DFT results

Q: What does DFT (PBE) give for tetragonal Cs₂ScTa₂O₈ in P4/mmm?
A: The density is 5.835 g/cm³, the mean distance to the nearest neighbour is 2.288 Å, the lattice constant a is 3.869 Å, the lattice constant c is 15.22 Å and the mean distance from the Sc site to its 12 nearest neighbours is 2.614 Å.